{"formula": "bare Mo(110)", "case": "band of the umbrella of CH3 bonded to C (mixed with the antisymmetric deformation of CH3 bonded to C; the higher in wavenumber of 2 such; one mode per cell) at the reacting site after the step ZnEt2 → ZnEt* + Et*, 1.1 nm² cell", "xc": "r2SCAN+rVV10", "remark": "such values missed their lab check in r2SCAN+rVV10; the product may have lower forms", "harmonic normal-mode frequency [1/cm]": 1570, "ν̃_harm with H replaced by ²H [1/cm]": 1160}
{"formula": "amorphous oxide with a metal composition of In:Ga:Zn = 1:4:1", "case": "O atom (bonded to 2 Ga and 1 Zn; to 3 Ga and 1 Zn without the defect; 2.74 Å from the defect) at interstitial H (charge +1; as a hydroxyl; nearest metals Ga at 2.3 Å, Zn at 2.4 Å, Zn at 2.4 Å, Ga at 2.7 Å and Ga at 3.0 Å)", "xc": "DFT (r2SCAN)", "remark": "not checked against measurements; a learned potential made the glass; without the cell's charged background, about 0.2 eV higher per unit of positive charge; with the core hole its sign may differ", "initial-state O 1s binding energy relative to the average for oxygen in the defect-free film [eV]": 0.18, "initial-state chemical shift of the O 1s XPS binding energy from the same atom's defect-free value [eV]": -0.16}
{"formula": "amorphous In2O3 (a-In2O3)", "case": "O atom (bonded to 3 In at 2.09 to 2.16 Å) (the higher in coupling of 2 such), quenched, defect-free, sample ID 7", "xc": "LAK on r2SCAN geometries", "remark": "such values missed their lab check; a learned potential made the glass", "¹⁷O quadrupolar coupling constant C_Q [MHz]": 6.12}
{"formula": "polar orthorhombic Hf0.5Zr0.5O2 (Pca2₁) with C on 1.56% of anion sites, charge-compensated by vacancies on 1.56% of O sites", "case": "stress-free, single Hf16Zr16CO62 special quasirandom structure, collective polarization reversal through the nonpolar tetragonal intermediate", "xc": "DFT (r2SCAN)", "remark": "not checked against measurements", "switching barrier Eb [meV per formula unit]": 34.9, "ΔE(reversed − initial), same dopant site occupancy [meV per formula unit]": -0.5, "c-axis spontaneous polarization, half the polarization change on switching [μC/cm2]": 45.3}
{"formula": "CoPtO2", "sg": "R-3m", "xc": "r2SCAN + SOC", "remark": "not checked against measurements", "spin-summed Fermi surface area [Å⁻²]": 13.6, "average Fermi velocity [×10⁵ m/s]": 9.84, "DOS at EF [states/(eV atom)]": 0.0868}
{"formula": "ordered Ga0.5Al0.5Sb", "sg": "#115", "case": "K_{Ga}, ordered alloy", "xc": "DD-RSH-CAM", "minimum K–Sb interatomic distance in charge state 0 [Å]": 3.10, "K dopant offset from the lattice site at q = 0 [Å]": 1.11, "minimum K–Sb interatomic distance in charge state -1 [Å]": 3.11, "K dopant offset from the lattice site at q = -1 [Å]": 1.23, "minimum K–Sb interatomic distance in charge state -2 [Å]": 3.09, "K dopant offset from the lattice site at q = -2 [Å]": 1.22}
{"formula": "gaseous Zn(MeCp)", "case": "name: (methylcyclopentadienyl)zinc", "xc": "binary-encounter-Bethe (BEB) theory on G0W0 levels//ωB97X-D3(BJ)", "remark": "not checked against measurements", "σ_ion (total, electron impact, 50 eV) [Å²]": 17.1, "σ_ion (total, electron impact, 70 eV) [Å²]": 18.0, "σ_ion (total, electron impact, 100 eV) [Å²]": 17.6, "σ_ion (total, electron impact, 200 eV) [Å²]": 14.3, "σ_ion (total, electron impact, 500 eV) [Å²]": 8.75, "σ_ion (total, electron impact, 1000 eV) [Å²]": 5.45}
{"formula": "Zr2Si", "sg": "#140", "case": "randomly placed Zr vacancies, 9% of Zr sites or 6.2 defects per 100 total sites, initial magnetic moments parallel", "xc": "r2SCAN on PBEsol geometries", "remark": "from only one cell; not fully relaxed; this functional tends to overestimate metals' moments; relaxed without spin", "average magnitude of the atomic magnetic moments [μ_B]": 0.04, "largest local magnetic moment magnitude [μ_B]": 0.29}
{"formula": "amorphous oxide with a metal composition of In:Ga:Zn = 3:2:1", "case": "Ga atom (bonded to 5 O; 3.60 Å from the defect) at an O vacancy holding two H (charge 0; as two H on metals; the missing O was bonded to 2 In and 1 Ga; nearest metals Ga at 2.0 Å, In at 2.0 Å, In at 2.2 Å, Ga at 3.2 Å and Ga at 3.4 Å)", "xc": "DFT (r2SCAN)", "remark": "such values missed their lab check; a learned potential made the glass", "⁷¹Ga quadrupole coupling C_Q (eQV_zz/h) [MHz]": 17.6, "electric-field-gradient (EFG) asymmetry η": 0.74}
{"formula": "c-BAs", "case": "Ti_{B}, uncharged, 1 unpaired e⁻, titanium relaxed to a quasi-interstitial position beside the vacated site", "xc": "r2SCAN + T-matrix", "remark": "not checked against measurements; leaves out scattering by the defect's spin or reorientation; rough, as its electronic state depends on the k-points", "lowest phonon scattering resonance frequency (sharp or broad) from phase-shift analysis [THz]": 2.7}
{"formula": "Rh", "sg": "#225", "case": "kink in the A step (close-packed, with a square microfacet) on the (111) surface, Rh atom with coordination number 6 (cutoff 3.20 Å) on the unreconstructed (659) vicinal surface, kink spacing 9.3 Å, terrace width 8.8 Å", "xc": "DFT (PBEsol)", "outward displacement from the bulk position normal to the vicinal surface [Å]": -0.15, "average relative bond-length change Δd/d_bulk [%]": -2.9, "centre of the occupied d band (εd − EF) [eV]": -2.23}
{"formula": "clean Ru(0001) single-crystal surface", "case": "ordered monolayer of the alcohol C10H5F17O (R-OH → RO* + ½ H2, R = 1H,1H,2H,2H-perfluorodecyl), coverage 2.27 molecules nm⁻², 1 per surface cell", "xc": "rev-vdW-DF2", "remark": "this kind of calculation missed its lab check; such tilts were far too large", "polar angle of the tail axis measured from the substrate normal [deg]": 54}
{"formula": "amorphous InGaZnO4 (a-InGaZnO4)", "case": "Ga atom (with a share of the trapped electrons; neighbours O at 1.85, 1.88 and 1.95 Å; nearest metal Zn at 2.50 Å; 1.69 Å from the defect) at an O vacancy with one H 2.2 Å away (charge -1; as H on metal; the missing O was bonded to 1 Ga and 2 Zn; the metals nearest to the vacant site are Zn at 1.6 Å, Ga at 1.7 Å, Zn at 1.7 Å, Zn at 2.7 Å and Zn at 3.3 Å)", "xc": "HSE06 on r2SCAN geometries", "remark": "such values missed their lab check; a learned potential made the glass; it may ionize in a larger cell; metals trap two of the electrons, and in HSE06 such forms are almost never as stable as charge +1", "⁷¹Ga quadrupole coupling C_Q (eQV_zz/h) [MHz]": -22.1, "electric-field-gradient (EFG) asymmetry η": 0.60}
{"formula": "α-cristobalite SiO2(101) surface with 4.9 single silanol groups per nm²", "case": "Zn atom (in CH3O3Zn; bonded to 2 O, and to 2 O of the surface) of the adsorbed product of the step O-ZnMe* + O3 → O-Zn(OOOMe)* (earlier: ZnMe2 binds at O-H and loses Me as CH4), coverage 0.61 × 10¹⁴ cm⁻²", "xc": "r2SCAN on r2SCAN+rVV10 geometries", "remark": "the product may have lower forms", "Zn Bader charge (ground state) [e]": 1.33, "Bader charge on core-ionised Zn, counting the hole's positive charge [e]": 1.94, "extra electrons in the adsorbate's Bader volumes with the core hole relative to the ground state (overestimate of charge transfer)": 0.23}
{"formula": "hydrogen-terminated silicon (111) surface (one H per topmost atom) after uptake of 1.7 HF per square nanometer", "case": "recoil ejection of F from the surface, kick along the outward normal to the F atom, which has 1 F-Si bond to the surface and lies 0.10 Å below the highest atom, 1.15 nm² cell at 0 K, one trajectory after a recoil of 4.324 eV, the departing fragment being the kicked atoms with any ligands that hung on them, less any that have broken away", "xc": "r2SCAN molecular dynamics", "remark": "may be off, as the trajectory didn't conserve energy well", "peak restoring force F_max on the ejecting fragment [eV/Å]": 4.00, "rise of the departing fragment at the peak restoring force [Å]": 1.24}
{"formula": "amorphous In-Ga-Zn oxide (In:Ga:Zn = 3:1:1)", "case": "Zn atom (bonded to 4 O; 2.81 Å from the defect) at interstitial H (charge +1; as a hydroxyl; nearest metals Ga at 2.4 Å, In at 2.6 Å, In at 2.7 Å, Zn at 2.8 Å and In at 3.0 Å)", "xc": "HSE06 on r2SCAN geometries", "remark": "such values missed their lab check; a learned potential made the glass", "⁶⁷Zn NQCC (C_Q) [MHz]": 12.1}